{"compound": "CsCl-type ScAl", "method": "GGA-PBEsol", "atomic volume [Å^3/atom]": 18.7}
{"compound": "(11-20) ScAuSi surface", "space_group": "P-6m2, no. 187", "system": "thickness t = 8.4 Å", "method": "DFT-LDA", "theoretical energy band gap [eV]": 0.00}
{"compound": "Sr2TeBr2", "space_group": "P-3m1", "system": "(11-20) surface, 4.7 Å film", "method": "r²SCAN", "surface energy [J/m²]": 0.38}
{"compound": "Ag2In2S3Te", "space_group": "C2", "system": "P substituting for S (site 2 of 2), 1 in 12", "method": "r2SCAN+rVV10", "net spin magnetic moment per cell [Bohr magnetons]": 1, "maximum local spin moment [Bohr magnetons]": 0.305}
{"compound": "(001) RuZnO4 surface", "space_group": "P2/c, no. 13", "system": "thickness t = 7.5 Å", "method": "r²SCAN", "mean nearest-neighbour (NN) spacing [Å]": 1.823, "height difference between the highest and lowest nuclei in the film [Å]": 7.531, "separation of the closest pair of atoms [Å]": 1.693}
{"compound": "Ba3Ti2SnO9", "space_group": "Cmm2, no. 35", "system": "neutral Ba on the Ti site, pure-element reservoirs, 30-atom supercell", "method": "r2SCAN+D3(BJ)-ATM", "formation energy [eV]": 8.88}
{"compound": "(110) YScN2 surface", "space_group": "I41/amd, no. 141", "system": "thickness t = 6.6 Å", "method": "HSE", "mean nearest-neighbour (NN) spacing [Å]": 2.116, "height difference between the highest and lowest nuclei in the film [Å]": 4.952, "separation of the closest pair of atoms [Å]": 2.073}
{"compound": "Hf3Zr2S8Te2", "space_group": "Cm", "system": "sheet, 2 layers", "method": "HSE06+D3", "conduction band minimum below the vacuum level [eV]": 4.93}
{"compound": "Pt3Pd2Ga", "space_group": "C2/m", "system": "(010) surface, 4.2 Å film", "method": "HSE", "DOS near EF (about ±0.2 eV) [states/eV per atom]": 0.607}
{"compound": "(100) WRh2Co surface", "space_group": "Ama2, no. 40", "system": "thickness t = 8.5 Å", "method": "HSE", "DOS near EF (about ±0.2 eV) [states/eV per atom]": 0.346, "spin polarization near the Fermi level [%]": -20.71, "maximum local spin moment [Bohr magnetons]": 2.012}
{"compound": "Hf4RhIn", "space_group": "P4/mmm", "system": "(110) surface, 9.1 Å film", "method": "GGA-PBEsol", "DOS near EF (about ±0.2 eV) [states/eV per atom]": 0.897}
{"compound": "In2Ga3Sb5", "space_group": "F222", "method": "DFT-LDA", "DOS near EF (about ±0.4 eV) [states/eV per atom]": 0.419}
{"compound": "Al2CO", "space_group": "I-42d, no. 122", "system": "neutral H at an interstitial site, 32-site supercell", "method": "vdW-DF", "remark": "doubtful", "net spin magnetic moment per cell [Bohr magnetons]": 0.248, "maximum local spin moment [Bohr magnetons]": 0.017}
{"compound": "(110) zircon-type HoVO4 surface", "system": "thickness t = 7.5 Å", "method": "PET-OMat-S+D3(BJ) (machine-learned potential)", "surface energy [J/m²]": 1.01}
{"compound": "Hf4NbCN4", "space_group": "Cm, no. 8", "method": "r2SCAN+rVV10", "DOS near EF (about ±0.4 eV) [states/eV per atom]": 0.313}
{"compound": "(010) RuNi5Al6 surface", "space_group": "Cmmm, no. 65", "system": "thickness t = 12.3 Å", "method": "r²SCAN", "mean nearest-neighbour (NN) spacing [Å]": 2.458, "height difference between the highest and lowest nuclei in the film [Å]": 10.41, "separation of the closest pair of atoms [Å]": 2.407}
{"compound": "HfTaSe2Te2", "space_group": "Cm, no. 8", "system": "isolated sheet, 1 layer thick", "method": "HSE06+D3(BJ)", "theoretical energy band gap [eV]": 0.00}
{"compound": "(11-20) PtBi2Se surface", "space_group": "R-3m, no. 166", "system": "thickness t = 4.0 Å", "method": "HSE", "theoretical energy band gap [eV]": 0.00}
{"compound": "(010) Fe4Co4PtNi surface", "space_group": "Amm2, no. 38", "system": "thickness t = 3.6 Å", "method": "HSE", "electron work function [eV]": 4.35}
{"compound": "C38-type MnAlGe", "system": "Ni dopant on a Ge site, 25% Ni doping", "method": "r²SCAN", "DOS near EF (about ±0.4 eV) [states/eV per atom]": 0.483, "spin polarization near the Fermi level [%]": -13.40, "net spin magnetic moment per cell [Bohr magnetons]": 10.1, "maximum local spin moment [Bohr magnetons]": 2.635}
{"compound": "In4GaNAs4", "space_group": "I-4", "system": "(100) surface, 18.2 Å film", "method": "r²SCAN", "IP [eV]": 5.17}
{"compound": "benitoite-type BaSi4O9", "system": "Zn dopant on a Si site (6-fold site), 1/8 substitution", "method": "GGA-PBEsol", "net spin magnetic moment per cell [Bohr magnetons]": 1.991, "maximum local spin moment [Bohr magnetons]": 0.221}
{"compound": "Zr6CN", "space_group": "P-31c, no. 163", "system": "neutral N interstitial, pure-element reservoirs, 32-atom supercell", "method": "GGA-PBEsol", "formation energy [eV]": -3.94}
{"compound": "CsLiCdO2", "space_group": "P-1", "system": "(010) surface, 11.2 Å film", "method": "r2SCAN+D4", "remark": "doubtful: it includes the strain energy of another functional's geometry", "surface energy [J/m²]": 0.65}
{"compound": "Fe4Co3PtNi2", "space_group": "P4mm", "system": "(110) surface, 8.0 Å film", "method": "SOGGA", "remark": "doubtful: it includes the strain energy of another functional's geometry", "surface energy [J/m²]": 2.50}
{"compound": "half-Heusler ZrNiGe", "space_group": "F-43m, no. 216", "system": "B dopant on a Ge site, 1/8 substitution", "method": "r²SCAN", "theoretical largest eigenvalue gap in the neighborhood of the Fermi level [eV]": 0.810, "theoretical energy gap between occupied and unoccupied states [eV]": 0.000}
{"compound": "SrCaNi4Sn2", "space_group": "P-6m2", "system": "neutral Ca vacancy, 32-atom cell, from the pure elements", "method": "PET-OMat-S (machine-learned potential)", "formation energy [eV]": 2.75}
{"compound": "D022 VPt3", "space_group": "I4/mmm", "method": "LDA (VWN)", "DOS near EF (about ±0.4 eV) [states/eV per atom]": 1.005, "spin polarization near the Fermi level [%]": 7.68, "maximum local spin moment [Bohr magnetons]": 0.248, "expt.": "VPt3 (phase not stated): ordered moment 1 μB (for V, 1.7 K, atomically ordered)"}
{"compound": "Al2C", "space_group": "P-3m1, no. 164", "method": "r²SCAN", "ΔEf [eV per atom]": -0.09}
{"compound": "Zn2GaNO2", "space_group": "Cmc21, no. 36", "method": "HSE", "atomic volume [Å^3/atom]": 11.8}
{"compound": "Zn2CdO3", "space_group": "Cmc21", "system": "(110) surface, 10.1 Å film", "method": "LDA+U", "conduction band minimum below the vacuum level [eV]": 5.33}
{"compound": "InCu3O2", "space_group": "Cmce, no. 64", "method": "HISS", "theoretical energy band gap [eV]": 0.32}